Computed values

amorphous InGaZnO4 of low density (4.75 g/cm³), Zn atom (bonded to 3 O; 2.60 Å from the defect) at interstitial H (charge -1; as a hydroxyl; nearest metals In at 2.5 Å, Zn at 2.6 Å, In at 2.8 Å, Zn at 2.8 Å and Zn at 2.8 Å) by HSE06 on r²SCAN geometries (remark: such values missed their lab check; a learned potential made the glass; metals trap two of the electrons, and in HSE06 such forms are almost never as stable as charge +1; includes a lasting rearrangement of the glass) => ⁶⁷Zn NQCC (C_Q) 26.5 MHz